Compound	Symmetry	Case	Functional	Remark	Result
process H2O + SiH2(SiH3)2 → SiH2(OH)(SiH3) + SiH4 in the aqueous phase	-	1 molar in pure water, molecules treated as undissociated, explicit solvent omitted	r2SCAN-D4/SMD//B3LYP-D4	checked against only a few measurements	Gibbs energy of reaction at 25 °C -63.9 kJ/mol
a single Ti adatom on monolayer 1T-HfS2	-	-	transition-state theory on HSE06//r2SCAN+rVV10 with r2SCAN+rVV10's prefactor	the same calculation in r2SCAN+rVV10 missed its lab check on barriers; the program warned about an electronic state; may depend on the cell and k-mesh	rate per path of hopping in the easiest direction (25 °C) 0.0022 s⁻¹; rate per path of hopping in the easiest direction (100 °C) 2.9 s⁻¹; rate per path of hopping in the easiest direction (250 °C) 10000 s⁻¹; rate per path of hopping in the easiest direction (400 °C) 940000 s⁻¹
4H-carborundum	-	O_{C}, 4H polytype, charge +1, spin 1/2, on the hexagonal site of C, about Cs symmetry, nucleus: Si with 4 C at 1.88 to 1.89 Å, 3.09 Å from the atom with the most spin, mean of 2 alike	HSE06 hybrid DFT	the isotropic part lacks core polarization	principal ²⁹Si hyperfine value (smallest in size) -29.2 MHz; principal ²⁹Si hyperfine value (middle in size) -29.8 MHz; principal ²⁹Si hyperfine value (largest in size) -33.1 MHz
the reaction Rh(acac)3* + O* → Rh(CH3C(O)CHC(CH2)O)(acac)2* + OH* on Rh(111) precovered with 5.1 O per nm²	-	1.57 nm² cell, acac: acetylacetonate	harmonic transition-state theory on optB88-vdW//rev-vdW-DF2	the same calculation in rev-vdW-DF2 missed its lab check on clean surfaces' barriers; may be too fast, as any rise to the separated fragments isn't counted	log10 of the forward rate constant in s⁻¹ (200 °C, per site at unit coverages) 1.0; log10 of the forward rate constant in s⁻¹ (300 °C, per site at unit coverages) 3.2; log10 of the forward rate constant in s⁻¹ (400 °C, per site at unit coverages) 4.8
(Mg, Ti)-codoped w-AlN with Mg on 8.33% and Ti on 8.33% of cation sites	-	(0001) film, equibiaxial strain +1%, one SQS realization, cell contents Al40Mg4Ti4N48	DFT-LDA	the same calculation in r2SCAN+rVV10 missed its lab check	electromechanical coupling kt² 15.9 %
isolated neutral Ti–Te atom pair	-	collision treated classically, repulsive wall only, lowest state found, as a function of relative translational energy	scalar-relativistic Hartree-Fock	not checked against measurements	momentum-transfer cross section (at 100 eV) 4.90 Å²; momentum-transfer cross section (at 300 eV) 2.93 Å²; momentum-transfer cross section (at 1000 eV) 1.48 Å²; momentum-transfer cross section (at 3000 eV) 0.752 Å²
gas-phase dissociative ionization e⁻ + PPhCl2 → PCl2⁺ + Ph + 2 e⁻	-	-	B2GP-PLYP-D3(BJ)//ωB97X-D3(BJ)	not checked against measurements	thermochemical threshold energy at 0 K 12.05 eV
(10-14) MgCl2 surface	-	reaction Mg* + 2 Cl* + pyridine(g) → Mg vacancy + MgCl2(py)(g) (py = pyridine) at a top Mg atom (originally bonded to 5 Cl), simulation cell with a 1.56 nm² cross-section parallel to the surface	r2SCAN+rVV10	not checked against measurements	overall reaction energy per atom removed 1.85 eV
ZnTe	F-43m	intrinsic stacking fault on (111), with 2×10²⁰ free holes per cm³	LDA on r2SCAN geometries	not checked against measurements	fault energy 24.2 mJ/m²
the gas-phase reaction SrF2 → SrF + F	-	-	a collision-limit estimate on r2SCAN-D4//PBE0-D3(BJ)	not checked against measurements	log10 of an upper bound on the high-pressure rate constant in s⁻¹ (200 °C) -47.1; log10 of an upper bound on the high-pressure rate constant in s⁻¹ (300 °C) -36.1; log10 of an upper bound on the high-pressure rate constant in s⁻¹ (400 °C) -28.4
O vacancy near the interface of SiO2 on Si3N4	-	2.6 Å deep in the a-SiO2 layer measured from interface 2, bonded to 2 Si	HSE06 hybrid DFT	one site in one model	net spin moment (charge state +2) 0.00 μB; shortest distance across the vacancy, Si-Si (charge state +2) 4.33 Å
amorphous In-Ga-Zn oxide (In:Ga:Zn = 1:3:2)	-	Ga atom (bonded to 4 O at 1.81 to 1.87 Å), defect-free, quenched sample 7	r2SCAN meta-GGA	such values missed their lab check; a learned potential made the glass; the sign means little, as η is near 1	quadrupole coupling C_Q of ⁷¹Ga -13.7 MHz; field-gradient asymmetry η 0.97
gaseous SiMeEt⁺	-	doublet, cation of: ethyl(methyl)silicon	ωB97X-D3(BJ)	-	zero-point energy 2.751 eV
regular As-As bond near the Al2O3/As-terminated In0.5Ga0.5As(001) interface	-	1.2 Å into the In0.5Ga0.5As from interface 2, the lower As-terminated (001) face of In0.5Ga0.5As against Al2O3, total charge 0, reaction: As-As + H2 → As-H + H-As	HISS	one path at one site in one model; not checked against measurements	energy of the initial state relative to the neutral site alone and H2 in the gas 0.11 eV; energy of the final state relative to the neutral site alone and H2 in the gas -0.11 eV
amorphous mixed oxide of indium, gallium and zinc in the atomic proportions 10:1:1	-	O atom (bonded to 2 In and 2 Zn at 2.02 to 2.20 Å), defect-free, melt-quenched sample 3	HSE06 on r2SCAN geometries	such values missed their lab check; a learned potential made the glass; the sign means little, as η is near 1	quadrupole coupling C_Q of ¹⁷O 2.49 MHz
reactant adduct of the vapor-phase abstraction step MoI4 + SiH3 → MoI3 + SiH3I	-	quartet electronic state	ωB97X-D3(BJ)	-	net spin population on the first reactant's atoms 2.69
Si(001)–HfSiO4 interface	-	Si atom (bonded to 3 Si at 2.35 to 2.39 Å; 0.0 Å from the defect's centre; 0.3 Å into the Si from the interface) at a Si dangling bond (backed by three Si) (charge -1; 0.3 Å into the Si from the interface) in a stack	r2SCAN ΔSCF on HSE06 geometries	atoms' shifts narrowly missed their lab check; one small model of the interface; the frozen core made Si's shifts 12% too large in test molecules	core-level Si 2p binding-energy shift (relative to the same atom without the defect) -1.36 eV
adsorbed MoOCl4 on the Mo–Si-terminated t-MoSi2(110) surface (t = tetragonal)	-	-	r2SCAN+rVV10//rev-vdW-DF2	the same calculation in rev-vdW-DF2 missed its lab check	adsorption energy (negative if bound) -5.16 eV; formation energy (against Mo(s), HCl(g), H2O(g) and H2(g)) -5.85 eV
aminated m-HfO2(001) slab carrying bridge-bonded NH2 (3.8 nm⁻²) and bridge-bonded OH (3.8 nm⁻²)	-	cell footprint 1.06 nm²	r2SCAN+rVV10	the slab has a lower form	highest occupied level of the slab (relative to vacuum) -6.02 eV; lowest unoccupied level of the slab (relative to vacuum) -1.75 eV
Al(C2H5)2Cl adsorbed on Al/Rh-terminated RhAl(110)	-	-	rev-vdW-DF2	-	Al-Cl bond length within the adsorbate 2.35 Å
short-circuited Al(111)/Pca2_1-ZrO2(001)/Al(111) heterostructure	-	8 cation planes thick, fcc Al strained to fit the film, abrupt single-domain model, polarization counted from cubic fluorite, at the interface that the polarization points away from	r2SCAN+rVV10	not checked against measurements; the electrode is strained by up to 6.5%	distance from the film's outermost cations to the electrode's first plane 3.12 Å; buckling of the electrode's first plane 0.23 Å; Bader charge of the nearer half of the electrode 3.85 e/nm²; mean Bader charge of the film's outermost O -1.47 e; greatest height of the film's O beyond its outermost cations 1.24 Å
NiSi(010) (clean surface, Pnma indexing, b = shortest axis)	-	surface Si atom (bonded to 4 Ni and Si, and to C of the adsorbate; 0.1 Å above the adsorbate-free surface's top heavy atom) beside intact adsorbed Pt(MeCp)Me3, surface coverage 0.89 nm⁻²	PBEsol ΔSCF on r2SCAN+rVV10 geometries	its lab check passed, but had no case like this; the thin slab distorts; the surface is metastable, as it has a lower form; partly dissociated, with a bond stretched by over 18%; at best metastable, as a reacted form is lower	core-level Si 2p3/2 binding energy (from the Fermi level, calibrated to one measured line) 99.65 eV; core-level Si 2p3/2 binding-energy shift (relative to the substrate's own line) -0.11 eV
amorphous InGaZnO4 quenched at 270 K/ps	-	O atom (bonded to 2 In and 2 Zn; 3.73 Å from the defect) at an O vacancy holding two H (charge +2; as one H on metal and a hydroxyl; the missing O was bonded to 2 In and 1 Ga; nearest metals Ga at 1.8 Å, In at 2.4 Å, Zn at 2.9 Å, In at 3.0 Å and In at 3.7 Å)	r2SCAN meta-GGA	such values missed their lab check; a learned potential made the glass	quadrupole coupling C_Q of ¹⁷O 5.24 MHz; field-gradient asymmetry η 0.47
Se vacancy near the interface of amorphous HfO2 on monolayer WSe2	-	distance 1.6 Å from interface 1 into the WSe2 monolayer, site bonded to 3 W atoms	HSE06+D3(BJ)	one site in one model; this method missed its lab check	vertical level above valence band of monolayer WSe2 (charge -1 to -2) 1.89 eV; relaxation energy after the vertical transition (charge -1 to -2) 0.23 eV; vertical level above valence band of monolayer WSe2 (charge -2 to -1) 1.40 eV; relaxation energy after the vertical transition (charge -2 to -1) 0.26 eV; mass-weighted displacement ΔQ between the charge states (-1/-2) 3.5 amu^½ Å
aqueous conversion of [NbOF3(H2O)2] (octahedral, singlet) to [NbOF3(H2O)3] (pentagonal bipyramidal, singlet)	-	balanced with H2O(l)	ωB97M-V/SMD//B3LYP-D4 with 12 explicit outer waters and a learned potential's vibrations	not checked against measurements; unsure by about 10 kJ/mol	standard Gibbs energy change at 25 °C 23.0 kJ/mol
gas-phase reaction Y(NEt2)3 + NH3 → Y(NH2)(NEt2)2 + HNEt2	-	-	transition-state theory on PBE0-D3(BJ)	not checked against measurements; the saddle lies below the separated products; the reactants first form a complex; the barrier from the reactants' complex may be much higher; at the collision or kT/h limit	log10 of the rate per molecule in s⁻¹ under 100 Pa of the co-reactant (400 °C) 6.9
Al3Nb	I4/mmm	Ru on Al's site, the 4d Al site, D022 structure	PBEsol + defect scattering theory	not checked against measurements; only the initial slope, as a whole at.% may add far less; may not be converged with the cell's size	residual resistivity in the dilute limit (averaged over directions) 337 μΩ cm per at.%
interstitially incorporated Ru in amorphous Al3O3N	-	charge state q = 0, lowest-energy site per supercell, averaged over supercells	PBEsol on r2SCAN geometries	not checked against measurements; a learned potential made the glass	solution energy (against bulk Ru) 4.22 eV; solution energy (against a free Ru atom) -3.55 eV
formation of TiI3 and SiH3I from TiI4 and SiH3 via gas-phase abstraction	-	-	ωB97M-V//ωB97X-D3(BJ)	this method missed its lab check on transition metals' reaction enthalpies	reaction enthalpy at 298 K -118.3 kJ/mol; Gibbs energy of reaction at 100 °C and 1 bar -128.3 kJ/mol; Gibbs energy of reaction at 200 °C and 1 bar -131.5 kJ/mol; Gibbs energy of reaction at 300 °C and 1 bar -134.7 kJ/mol; Gibbs energy of reaction at 400 °C and 1 bar -138.0 kJ/mol
Co substituting for Ru at the Σ5 (310)[001] symmetric tilt grain boundary in CsCl-type RuAl	-	3.55 solute atoms per nm²	r2SCAN + Landauer transport	this method missed its lab check on pure metals' clean boundaries; what a magnetic solute adds depends strongly on the functional; may not be converged	specific resistance added to the clean boundary's -0.3 fΩ m²; specific resistance 2.10 fΩ m²; mean electron reflection probability 73.2 %; Landauer conductance per area 0.3492 ×10¹⁵ S/m²
amorphous In-Ga oxide (In:Ga = 1:1)	-	In atom (bonded to 5 O and 1 H; to 6 O without the defect; 2.05 Å from the defect) at an O vacancy holding one H (charge +1; as H on metal; the missing O was bonded to 3 In and 1 Ga; nearest metals Ga at 1.8 Å, In at 2.3 Å, In at 2.4 Å, Ga at 3.2 Å and In at 3.3 Å)	LAK on r2SCAN geometries	such values missed their lab check, which had only other elements; a learned potential made the glass	quadrupole coupling C_Q of ¹¹⁵In -168 MHz
Si(100)-(2×1):Cl with one Cl per dimer atom	-	etch step (*O)(*Si)(*SiCl)SiCl + HCl(g) → (*O)(*SiCl)SiCl2 + *SiH (HCl breaking the Si-Si back bond; O inserted in one of its back bonds), computational cell spanning 1.18 nm² in the surface plane	rev-vdW-DF2//r2SCAN+rVV10	not checked against measurements	adsorption energy before reaction (negative if bound) -0.14 eV; reaction energy (from the separated reactants to the product) -0.53 eV